Crystal & Symmetry & System & Method & Remark & Result \\
\hline
cesium cadmium nickel fluoride (Cs$_4$CdNi$_3$F$_{12}$) & R-3m, No. 166 & Pt$_{\mathrm{Ni}}$ defect (site 1 of 2), 1 out of 6 & HSE06 hybrid DFT & - & theoretical widest gap near the Fermi level 3.754 eV; theoretical gap between filled and empty levels 3.754 eV; net spin moment of the cell 12 μB; largest spin moment on one atom 1.786 μB \\
V$_8$Sn intermetallic & - & (101) thin film, ≈12-Å-thick layer, film plane {310} in the underlying cubic frame, outermost Sn exchanged for Pb & DFT (PBEsol) & - & work function 3.75 eV \\
Al1 Ga1 S4 Zn1 & I-4, #82 & B on the Zn site, sublattice concentration 1/5 & DFT (PBEsol) & - & theoretical widest gap near the Fermi level 2.751 eV; theoretical gap between filled and empty levels 0.000 eV \\
HfPtNiIn & - & (110) film, about 9 Å thick & optB88-vdW & - & work function 4.46 eV \\
Hf2SSe3 & Pmn21 & sheet, 3 layers & DFT-LDA & doubtful & electron affinity 5.32 eV \\
barium gold germanide (BaAuGe$_2$) & Cmcm, No. 63 & - & DFT (PBEsol) & - & density of states within about 0.2 eV of the Fermi level 0.402 states/eV per atom \\
zirconium titanium copper silicide (ZrTiCu$_2$Si$_4$) & P4mm, No. 99 & neutral Si$_{\mathrm{i}}$ defect, supercell size: 32 atoms, reference: pure elements & MS0 & doubtful: it includes the strain energy of another functional's geometry & formation energy 1.22 eV \\
lanthanum rhodium phosphide (LaRh$_2$P$_2$) & Cmme, No. 67 & - & optB88-vdW & - & density of states within about 0.4 eV of the Fermi level 0.523 states/eV per atom \\
Y4Ni3PdSi2 & Cm & - & DFT-LDA & doubtful: it includes the strain energy of another functional's geometry & energy of mixing from Y2Ni2Si and Y2Pd2Si in the Immm structure 4.363 meV/atom \\
MgAc2O4 & I4/mmm & (100) surface, 5.9 Å film & SOGGA & - & ionization energy 3.34 eV \\
CrW$_{2}$TeO$_{12}$ & P1, #1 & V$_{\mathrm{W}}^{0}$ defect (5-fold site), 32 atoms per supercell & BEEF-vdW & doubtful & theoretical widest gap near the Fermi level 0.709 eV \\
scandium aluminum nitride (Sc$_5$Al$_3$N$_8$) & P4mm, No. 99 & neutral V$_{\mathrm{N}}$ defect (site 5 of 6), supercell size: 32 atoms, reference: pure elements & SevenNet-l3i5 (machine-learned potential) & - & formation energy 3.70 eV \\
Au$_2$In$_2$SnBi intermetallic & R3m, No. 160 & neutral Sn$_{\mathrm{Bi}}$ defect, 24 atoms per supercell & TASK & - & density of states within about 0.4 eV of the Fermi level 0.335 states/eV per atom \\
scandium copper indium oxide (ScCu$_4$In$_3$O$_8$) & P2/m, No. 10 & P$_{\mathrm{O}}$ defect (site 2 of 4), 1 out of 16 & HSE06 hybrid DFT & doubtful: it includes the strain energy of another functional's geometry & substitution energy 5.52 eV \\
Pd2Si & Fm-3m & Al substituting for Si, 1 in 8 & r2SCAN meta-GGA & - & density of states within about 0.4 eV of the Fermi level 0.414 states/eV per atom \\
Ta$_3$Sn intermetallic & P4/mmm, No. 123 & neutral Sn$_{\mathrm{Ta}}$ defect (site 1 of 2), 32 atoms per supercell & r2SCAN+SOC & - & density of states within about 0.4 eV of the Fermi level 0.598 states/eV per atom \\
Co$_4$Pt$_5$Ni intermetallic & P4/mmm, No. 123 & - & r2SCAN meta-GGA & - & volume 13.3 Å³ per atom \\
nickel boride (NiB$_4$) & R-3m, No. 166 & N$_{\mathrm{B}}$ defect (7-fold site), 1 out of 52 & DFT (PBEsol) & - & substitution energy 1.11 eV \\
Ti$_2$NbIn intermetallic & Fm-3m, No. 225 & Zn$_{\mathrm{In}}$ defect, 1 out of 8 & HSE06 hybrid DFT & - & substitution energy 0.55 eV \\
Sb2Se2Te & R-3m & Lu substituting for Sb, 1 in 14 & HSE06+D3(BJ) & - & theoretical widest gap near the Fermi level 1.044 eV; theoretical gap between filled and empty levels 1.044 eV \\
WMo2Co2 & I4mm & - & mBEEF & - & magnetic moment 0.39 μB per atom \\
NbTe2Se & Pm & - & TM & doubtful: it includes the strain energy of another functional's geometry & energy of mixing from NbTe3 and NbSe3 in the P21/m structure 25.16 meV/atom \\
lithium nickel fluoride (LiNiF$_3$) & R-3, No. 148 & - & r2SCAN meta-GGA & - & lattice constant a 5.046 Å; lattice constant c 13.86 Å \\
GdAu$_2$In intermetallic & Fm-3m, No. 225 & (110)-oriented surface, t$_{film}$ = 4.9 Å & DFT (PBEsol) & - & work function 3.89 eV \\